Compound	Space group	System	Method	Remark	Result
MgZnSe2	P-4m2	As on Se's site, an ordered alloy, with the pure elements as reservoirs	HSE06 hybrid DFT	not checked against measurements	defect formation energy at mid-gap 2.46 eV; favoured charge state with the Fermi energy at the middle of the band gap -1 e; formation energy E_f of the defect with charge +4 for a Fermi level at the top of the valence band 1.68 eV; formation energy E_f of the defect with charge +3 for a Fermi level at the top of the valence band 1.75 eV; formation energy E_f of the defect with charge +1 for a Fermi level at the top of the valence band 2.27 eV; formation energy E_f of the defect with charge 0 for a Fermi level at the top of the valence band 2.71 eV
α-cristobalite SiO2(101) slab bearing 4.9 single silanols (≡Si-OH) per square nanometer of surface	-	band of the Si-H stretch of SiH2 bonded to N and O (2 modes per cell) at the reacting site after the step O-SiMe3* + SiH2(NEt2)2 → O-SiH2(NEt2)* + SiMe3(NEt2) (earlier: SiMe3(NMe2) binds at O-H and loses NMe2 as HNMe2), A_cell = 1.6 nm²	DFT (PBEsol)	the product may have lower forms	mean bond length ⟨r⟩ of the stretching bonds 1.496 Å
zinc-blende SiGe	-	Mn incorporated on the Si sublattice (Mn_Si), an ordered alloy, charge +1, spin 1, about Td symmetry, nucleus: Si with 4 Ge at 2.40 Å, 7.86 Å from the atom with the most spin, mean of 12 alike	PBEsol on HSE06 geometries	may be spin-contaminated; the isotropic part lacks core polarization	Fermi-contact hyperfine coupling a for silicon-29 0.59 MHz; anisotropic ²⁹Si hyperfine constant b (A∥ = a + 2b) 0.58 MHz
tetragonal SrTiO3	I4/mcm	Tc incorporated on the Ti sublattice (Tc_Ti), charge -1, spin 1, about C2h symmetry, nucleus: Tc with 6 O at 1.98 to 2.02 Å, part of the defect and with the most spin	r²SCAN on HSE06 geometries	transition-metal guests' couplings missed their lab check; some of the distortion may be the host's own; the orbital term is left out, and may be large	isotropic ⁹⁹Tc hyperfine coupling a -378 MHz; ⁹⁹Tc dipolar hyperfine constant b (A∥ = a + 2b) 31.5 MHz
t-phase HfO2 (space group P42/nmc) with 3.12 cation% Sr and 6.25 cation% Ta	-	zero external stress, random alloy modelled by one Hf29Ta2SrO64 SQS	r²SCAN+rVV10	the tetragonal cell is distorted, and is tetragonal only on average	mean Born dynamical charge of Ta 6.28 e; mean Born dynamical charge of Hf 5.27 e; mean Born dynamical charge of Sr 2.58 e; mean Born dynamical charge of O -2.62 e
the aqueous reaction H3PO4 + Al(OH)2(PH2)(H2O) → P(O)(OH)2(OAl(OH)2(H2O)) + PH3	-	undissociated molecules at 1 mol/L in pure water, no explicit solvent	ωB97M-V/C-PCM//B3LYP-D4	checked against only a few measurements	ΔG of reaction (25 °C) -140.7 kJ/mol
amorphous Si2N2O with 1.7 NH2, 3.4 OH and 3.4 NH per nm²	-	etch step (*NH)2(*O)Si(OH) + H2O(g) → (*NH)(*O)Si(OH)2 + *NH2 (H2O breaking the Si-N back bond, with a neighbouring group of the surface as the proton's relay), at the Si that starts bonded to O at 1.62, O at 1.66, N at 1.70 and N at 1.73 Å, whose 1.73 Å bond breaks, 1.18 nm² cell	HSE06-D3(BJ)//r²SCAN+rVV10	not checked against measurements; its edge-sharing tetrahedra may be unusually reactive; one patch of a glass that a learned potential made; one site of one small amorphous model; the surface is metastable, as it has a lower form	product energy relative to the separated reactants -0.71 eV
GaN (0001) slab carrying 0.75 F per top Ga	-	ligand transfer F* + SiHCl(CH3)2 → Cl* + SiHF(CH3)2, which hands Cl to a top Ga atom (originally bonded to 3 N and 3 F), A = 1.40 nm² per surface cell	rev-vdW-DF2//r²SCAN+rVV10	not checked against measurements; other bonds change too; the polar slab has an unscreened field	reaction energy from the strongest-bound state located to the separated products 1.15 eV
NiGa	Pm-3m	cleavage fracture on (111) planes, cleaved between atomic layers 0.83 Å apart, one surface Ga-terminated and the other Ni-terminated	r2SCAN meta-GGA	-	dangling-bond density of the as-cut surface 83.7 per nm²; elastic stiffness C′_33 (x′_3 along the plane normal) 308 GPa
gas-phase dissociative ionization e⁻ + MnCp(CO)2(NH3) → MnCp(CO)2 + NH3⁺ + 2 e⁻	-	-	r²SCAN-D4//ωB97X-D3(BJ)	not checked against measurements; the double hybrid and the other functionals disagree; a ground state's spin is unsure	E_th (thermochemical, 0 K) 11.12 eV
C	Fd-3m	complex of a substitutional O impurity and a substitutional Ge impurity (O_C–Ge_C), charge +1, spin 1/2, about Cs symmetry, nucleus: O with 2 C at 1.47 Å and 1 Ge at 1.77 Å, part of the defect, 2.09 Å from the atom with the most spin	HSE06 hybrid DFT	-	PAW-sphere p spin population of the atom 0.050 electrons
the gas-phase dissociative ionization e⁻ + SeMe(tBu) → SeMe⁺ + tBu + 2 e⁻	-	-	CCSD(T)//ωB97X-D3(BJ)	not checked against measurements	E_th (thermochemical, 0 K) 11.41 eV
amorphous 4:2:3 indium-gallium-zinc oxide	-	O atom (neighbours Zn at 2.03 Å (which has 4 O), Zn at 2.09 Å (4 O), In at 2.10 Å (6 O), In at 2.20 Å (6 O)), quenched structure 5, no defects, broadening of 1 eV, energy axis shifted so the ZnO peak matches experiment	r²SCAN with a full core hole	not checked against measurements; a learned potential made the glass	O K-edge absorption cross section at the 1st of 2 peaks 0.93 Mb; absolute height of the 2nd of 2 peaks in the oxygen K-edge absorption spectrum 1.00 Mb
H/Si(100)-(2×1) at 1 ML coverage (one H on each dimerized Si)	-	band of the Si-H stretch of SiH bonded to three Si (6 modes per cell) at the reacting site before the step Si-H* + Ru(EtCp)(dmpd) → Si-Ru(EtCp)* + Hdmpd (dmpd = 2,4-dimethylpentadienyl), A_cell = 1.2 nm²	DFT (PBEsol)	-	mean bond length ⟨r⟩ of the stretching bonds 1.506 Å
wurtzite ZnO	P63mc	Al on Zn's site next to Na on Zn's site, charge 0, C1 symmetry, local vibrational mode: the 2nd highest of 7, mainly a stretch of O-Al	PBEsol at r²SCAN's lattice	its lab check passed, but had no case like this	ω_harm 668 cm-1
AlN(0001), with OH on three in four of the top Al atoms and H2O on the rest	-	recoil ejection of N from the surface, kick along the outward normal to the N atom, which has 4 N-Al bonds to the surface and lies 2.87 Å below the highest atom, 1.00 nm² cell at 0 K, one trajectory after a recoil of 16.32 eV	r²SCAN molecular dynamics	-	outward normal displacement of N at t = 3.66 fs 0.54 Å; outward normal displacement of N at t = 7.65 fs 1.07 Å; outward normal displacement of N at t = 11.51 fs 1.51 Å; outward normal displacement of N at t = 17.58 fs 2.04 Å; outward normal displacement of N at t = 25.24 fs 2.56 Å; outward normal displacement of N at t = 33.28 fs 3.04 Å
hexagonal BN	-	complex of a missing B atom and O incorporated on the N sublattice (v_B–O_N), at the measured lattice, charge 0, spin 1, about C2v symmetry, nucleus: N with 3 B at 1.44 to 1.46 Å, 2.37 Å from the atom with the most spin, mean of 2 alike	HSE06 hybrid DFT	-	isotropic hyperfine parameter A_iso of ¹⁴N 7.18 MHz; axial part b of the ¹⁴N hyperfine interaction (A∥ = a_iso + 2b) 1.42 MHz; ¹⁴N nuclear quadrupole coupling constant 0.40 MHz; quadrupole asymmetry parameter 0.86; net unpaired spin inside the atomic Voronoi polyhedron 0.043 electrons; PAW-sphere s spin population of the atom 0.005 electrons
TiO2	P42/mnm	cleavage fracture on (111) planes, rutile structure, stepped cleavage, 5.46 Å × 10.69 Å surface cell with γ = 102°	r²SCAN+rVV10 on r²SCAN geometries	not checked against measurements; may depend on the slab's thickness; the clean faces are a reconstruction, which may need heat to form	relaxed W_sep (two-surface total, lowest-energy r2SCAN geometry found) 2.93 J/m2
Zn diffusion in bulk hcp Ru	-	-	r2SCAN meta-GGA	this method missed its lab check	substitutional zinc energy relative to the most stable zinc state there 0.00 eV; energy of the Zn–vacancy pair on the Ru lattice sites above the Zn ground-state configuration there 2.55 eV
wurtzite BeO	P63mc	B incorporated on the Be sublattice (B_Be), q = -1	r2SCAN meta-GGA	such values missed their lab check	initial-state O 1s core-level shift (CLS) in binding energy vs. pristine bulk, mean over 2 atoms 1.5 Å from the defect centre -0.27 eV; initial-state O 1s core-level shift ΔE_B with respect to the perfect crystal for the atom at 1.6 Å from the defect centre 0.15 eV; oxygen 1s initial-state core-level shift (CLS) in binding energy with respect to the pristine crystal, for the one atom with the lower value among 2 inequivalent types 2.6 Å from the center of the defect -2.10 eV; oxygen 1s initial-state chemical shift in binding energy, referenced to the perfect lattice and averaged over the 2 atoms in the higher-valued of 2 distinct sets lying 2.6 Å from the centre of the defect -0.64 eV; initial-state O 1s core-level shift ΔE_B with respect to the perfect crystal for the atom at 2.7 Å from the defect centre -1.01 eV; initial-state O 1s core-level shift (CLS) in binding energy vs. pristine bulk, mean over 2 atoms 3.6 Å from the defect centre -0.97 eV
monoclinic Ga2O3	-	Rh incorporated on the Ga sublattice (Rh_Ga), octahedral Ga position, charge q = 0, defect density 1e20 cm⁻³, BTE-RTA at 300 K	r²SCAN + T-matrix and Boltzmann transport	this method missed its lab check	50% accumulation frequency of the lattice thermal conductivity 2.3 THz; phonon mean free path at 50% cumulative thermal conductivity 83 nm
alpha-Al2O3	-	complex of Zr incorporated on the Al sublattice and Zr incorporated on the Al sublattice (Zr_Al–Zr_Al), charge -1, spin 1/2, about Ci symmetry, nucleus: Al with 6 O at 1.85 to 2.00 Å, 2.91 Å from the atom with the most spin, mean of 2 alike	DD-PBE0 on HSE06 geometries	the isotropic part lacks core polarization	²⁷Al Fermi contact coupling A_iso 7.24 MHz; ²⁷Al anisotropic hyperfine constant b (A∥ = a + 2b) 0.38 MHz
amorphous 5:1:3 indium-gallium-zinc oxide	-	O atom (neighbours Ga at 1.93 Å (which has 4 O), Zn at 2.09 Å (5 O), In at 2.15 Å (5 O), In at 2.18 Å (6 O)), quenched structure 2, no defects, broadening of 1 eV, energy axis shifted so the ZnO peak matches experiment	r²SCAN with a full core hole	such values missed their lab check; a learned potential made the glass	oxygen K-edge photoabsorption onset (defined by σ reaching 0.25 Mb) 532.24 eV; absorption-weighted mean photon energy ⟨E⟩ at the O K edge from 528 to 548 eV 538.29 eV; O K-edge XAS peak position (1st of 3 peaks) 534.3 eV; E_peak (O K-edge XAS, 2nd of 3 peaks) 536.5 eV; position of the 3rd of 3 oxygen K-edge X-ray absorption peaks 539.5 eV
amorphous ternary oxide containing indium and gallium in a mole ratio of 2 to 1	-	O atom (bonded to 4 In; 3.18 Å from the defect) at interstitial H (charge -1; as a hydroxyl; nearest metals In at 2.5 Å, In at 2.6 Å, In at 2.7 Å, Ga at 2.8 Å and Ga at 3.1 Å)	HSE06 on r²SCAN geometries	such values missed their lab check; a learned potential made the glass; metals trap two of the electrons, and in HSE06 such forms are almost never as stable as charge +1; includes a lasting rearrangement of the glass	¹⁷O quadrupole coupling constant (C_Q) 2.37 MHz
zircon-type HfSiO4	-	complex of a H interstitial and Y incorporated on the Hf sublattice (H_i–Y_Hf), +1 charge state, S = 1/2, symmetry close to C1	HSE06 hybrid DFT	-	integrated spin density summed over all H sites 0.00 electrons; integrated spin density summed over all Hf sites -0.02 electrons; integrated spin density summed over all O sites 1.03 electrons; integrated spin density summed over all Si sites -0.01 electrons; integrated spin density summed over all Y sites 0.00 electrons
clean GaAs(001)-c(4×4)β	-	neutral O atom on As's site, 1.28 nm² cell	rev-vdW-DF2//r²SCAN+rVV10	r2SCAN+rVV10 missed its lab check; includes a rearrangement of the surface	E_seg, L8 → L4 (negative if favorable) -0.74 eV
GeSe2 (amorphous)	-	reaction Se-Se + HCl → Se-Cl + H-Se of one molecule with one Se-Se bond, averaged over 3 representative bonds	r²SCAN on r²SCAN+rVV10 geometries	the same calculation in r2SCAN+rVV10 missed its lab check on reaction energies; a learned potential made the glass; many such bonds gave no path; at some sites the attacked bond doesn't fully break	energy of reaction from the separated gas molecule and glass, negative when energetically favored 0.82 eV
adsorbate-free Co(0001)	-	Mo atom (bonded to O and 4 Cl, and to 2 Co of the surface) of intact adsorbed MoOCl4, at a coverage of 1.19/nm²	RPBE ΔSCF on r²SCAN+rVV10 geometries	its lab check passed, but had no case like this; its calibration, in a metal, may not carry over; at best metastable, as a reacted form is lower; about the mean of a spin-split line; less sure for a transition metal in a compound	Mo 3d5/2 binding energy (referenced to the Fermi level, calibrated to one measured line) 228.62 eV
amorphous 1:3:2 indium-gallium-zinc oxide	-	O atom (of a hydroxyl; neighbours Ga at 1.88 Å (which has 5 O), Zn at 2.10 Å (5 O); H at 0.971 Å; 0.97 Å from the defect) at an O vacancy holding two H (charge +2; as one H on metal and a hydroxyl; the missing O was bonded to 1 Ga and 3 Zn; nearest metals Zn at 1.8 Å, Zn at 1.9 Å, Ga at 2.2 Å, Zn at 2.9 Å and Ga at 3.3 Å)	LAK on r²SCAN geometries	such values missed their lab check; a learned potential made the glass	¹⁷O quadrupole coupling constant (C_Q) -6.72 MHz; η (EFG) 0.69
PtAl2	Fm-3m	free-standing 1.88 nm thick (110) film, 9 atomic layers	PBEsol on rescaled r²SCAN geometries	-	N(E_F) 0.421 states/(eV atom)
amorphous 1:3:6 indium-gallium-zinc oxide	-	Ga atom (bonded to 4 O; 3.85 Å from the defect) at an O vacancy (charge +2; the missing O was bonded to 4 Zn; nearest metals Zn at 2.4 Å, Zn at 2.8 Å, Zn at 3.0 Å, Zn at 3.1 Å and Ga at 3.6 Å)	r2SCAN meta-GGA	not checked against measurements; a learned potential made the glass; includes a lasting rearrangement of the glass; without the cell's charged background, about 0.2 eV higher per unit of positive charge; with the core hole its sign may differ	initial-state Ga 1s core-level binding energy shift relative to the Ga average in the defect-free film 0.29 eV; initial-state Ga 1s core-level binding energy shift relative to the same atom in the defect-free structure 0.02 eV
a-In2O3	-	O atom (bonded to 3 In; to 4 In without the defect; 3.94 Å from the defect) at two interstitial H from a split H2 (charge 0; as one H on metal and a hydroxyl; the metals nearest to either H are In at 1.9 Å, In at 2.1 Å, In at 2.6 Å, In at 2.6 Å and In at 3.1 Å)	r2SCAN meta-GGA	such values missed their lab check; a learned potential made the glass; includes a lasting rearrangement of the glass	¹⁷O quadrupole coupling constant (C_Q) 5.11 MHz; η (EFG) 0.59